Calculated properties

With r2SCAN, we obtain for Zr interface diffusion at the Mo(110) ∥ TiN(111) CSL interface (Ti termination) (surface cell ratio 14:13, misorientation 0.8°, ε1 = 0.2% and ε2 = -2.7% in TiN) (remark: this method missed its lab check; an idealized interface) an E_m of the Zr–vacancy complex on Mo sites, ∥ [-111] of 1.88 eV and an E_m of the Zr–vacancy complex on Mo sites, ∥ [1-12] of 1.88 eV.